formula, case, theory, remark, result
"As-doped InGaZnO4 (R3m, 11.1% of Zn sites substituted, 1.4×10²¹ cm⁻³)", "crystal with Ga and Zn in separate layers, periodic array of neutral dopants, at the undoped r2SCAN lattice, site symmetry 1, no spin-orbit coupling", LAK on r²SCAN geometries, "not checked against measurements; another form is close in energy, and other methods may prefer it", shift caused by doping in the lowest of the levels split from the top of the valence band -0.286 eV; lowest-sublevel spectral weight of the split valence band edge Ev 12 %; energy shift upon doping of the second-lowest component of the split valence band maximum -0.042 eV; spectral weight of the second-lowest sublevel of the split valence band edge 32 %; change on doping of the energy of the third-lowest level split off the valence band edge 0.092 eV; third-lowest split VB-edge level spectral weight 21 %
Mg_B-doped cubic BN (F-43m) at 1.56% B-site occupancy (1.3×10^21 cm^-3), "periodic array of neutral dopants, at the undoped r2SCAN lattice, no spin-orbit coupling", LAK on r²SCAN geometries, not checked against measurements; its carriers are neither clearly free nor bound; the valence band edge is ill-defined, "minority-spin VB edge shift (doped − undoped), lowest split level -0.307 eV; minority-spin spectral weight of the lowest VBM sublevel 41 %; ΔE on doping, 2nd-lowest split VBM level (minority spin) 0.293 eV; minority-spin spectral weight of the second-lowest VBM sublevel 57 %"
MgZnO2 (Pmc21) with F on 6.25% of the O sites (2.6×10²¹ cm⁻³), "ordered alloy, periodic array of neutral dopants, site beside 2 Mg and 2 Zn, at the undoped r2SCAN lattice, site symmetry m, no spin-orbit coupling", HSE06 on r²SCAN geometries, "not checked against measurements; another form is close in energy, and other methods may prefer it", shift caused by doping in the lowest of the levels split from the top of the valence band -0.497 eV; lowest-sublevel spectral weight of the split valence band edge Ev 10 %; energy shift upon doping of the second-lowest component of the split valence band maximum -0.080 eV; spectral weight of the second-lowest sublevel of the split valence band edge 76 %
Zn2SnO4 (P4122) with 25% of the Sn sites occupied by Ge (3.1×10²¹ cm⁻³), "periodic array of neutral dopants, at the undoped r2SCAN lattice, no spin-orbit coupling", r²SCAN, not checked against measurements, shift caused by doping in the lowest of the levels split from the top of the valence band -0.019 eV; lowest-sublevel spectral weight of the split valence band edge Ev 23 %; energy shift upon doping of the second-lowest component of the split valence band maximum 0.029 eV; spectral weight of the second-lowest sublevel of the split valence band edge 51 %; change on doping of the energy of the third-lowest level split off the valence band edge 0.088 eV; third-lowest split VB-edge level spectral weight 23 %